First-principles data

We ran r2SCAN on RbSr2O6At in #148 and found that its lattice parameter a is 6.409 Å, its lattice parameter c is 14.95 Å, its mass density is 5.308 g/cc and its nearest-neighbor distance averaged over all atoms is 2.170 Å. When SiGe in Pmma is calculated with r2SCAN, the lattice parameter a is 3.921 Å, the b lattice parameter is 3.926 Å, the lattice parameter c is 5.544 Å, the mass density is 3.920 g/cc, the nearest-neighbor distance averaged over all atoms is 2.385 Å and the distance from silicon to the closest atom in its first coordination shell is 2.368 Å. We ran r2SCAN on In3Al3NP5 in #156 and found that its lattice parameter a is 3.916 Å, its lattice parameter c is 19.26 Å, its mass density is 3.858 g/cc, its nearest-neighbor distance averaged over all atoms is 2.340 Å, its distance from nitrogen to the closest atom in its first coordination shell is 2.169 Å and its longest N bond length in the first coordination shell is 2.332 Å. When ordered Mg0.5Zn0.5PbAs2 in #82 is calculated with r2SCAN, the lattice parameter a is 6.041 Å, the lattice parameter c is 12.24 Å, the mass density is 5.976 g/cc and the nearest-neighbor distance averaged over all atoms is 2.553 Å.